DFT results

According to r²SCAN molecular dynamics, one impact of a neutral 50 eV Ar atom on bare Si(100), with buckled dimers (p(2×2)) (incident at 55° from the normal, on a line that passes 1.52 Å from Si 0.7 Å below the top and 1.34 Å from Si 1.4 Å below the top, slab at 0 K, depths below the host's highest atom, negative above it) (remark: one trajectory, not a mean) has a nearest-neighbor distance of the projectile at t = 0.8 fs of 3.82 Å, a nearest-neighbor distance of the projectile at t = 5 fs of 3.50 Å, a nearest-neighbor distance of the projectile at t = 9.2 fs of 3.28 Å, a nearest-neighbor distance of the projectile at t = 13.4 fs of 3.18 Å, a nearest-neighbor distance of the projectile at t = 17.6 fs of 3.22 Å and a nearest-neighbor distance of the projectile at t = 21.8 fs of 2.89 Å.